DFT results

Formula & Space group & System & Theory & Result & experimental value \\
\hline
Cu2Te & C2/m & - & r2SCAN+rVV10 & density 7.53 g/cm³; energy above competing phases 12 meV/atom; cohesive energy 3.64 eV/atom; states at Fermi level 0.23 per eV per atom & Cu2Te (phase not stated): density 7.27 g/cm³, cohesive energy 3.18 eV per atom (heats of formation) \\
Lu3TlC2 & P63/mmc & - & r2SCAN & bulk modulus 76 GPa & - \\
AgMgGaTe3 & Cm, monoclinic & - & G0W0@r2SCAN (with r2SCAN's spin-orbit coupling added) & theoretical least direct gap by G0W0 with spin-orbit coupling 1.19 eV; theoretical excess of the least direct gap over the band gap by G0W0 with spin-orbit coupling 0.00 eV & - \\
In4AsSe3(1 0 0) surface & I4/mmm, tetragonal & - & r2SCAN & adsorption energy of whole H2O in r2SCAN -0.41 eV & - \\
TiPtZn2(3 3 1) surface & F-43m, cubic & - & r2SCAN & surface energy 1.71 J/m2 & - \\
Al2GeTe & I-42d & (110) surface & RPBE & adsorption energy of H2O by RPBE -0.68 eV & - \\
Ba3In2O5Te & P4/mmm & - & r2SCAN & density 6.48 g/cm³; energy above competing phases -8 meV/atom; cohesive energy 4.78 eV/atom & - \\
Ca5In3 & I4/mcm, tetragonal & - & r2SCAN & density 3.44 g/cm³; energy above competing phases 26 meV/atom; cohesive energy 2.67 eV/atom; states at Fermi level 0.72 per eV per atom & - \\
Ag3GeO4(1 1 1) surface & C2, monoclinic & - & r2SCAN & surface energy 0.51 J/m2 & - \\
NbCoSi & Pnma & (013) surface, no spin & r2SCAN & surface energy 2.84 J/m2 & - \\
Bi3InTe6 & R3m, rhombohedral & - & HSE06 & theoretical band gap 0.35 eV & - \\
Ag2In2Se3S & C2, monoclinic & - & r2SCAN+rVV10 & shear modulus 13 GPa; Young's modulus 35 GPa & - \\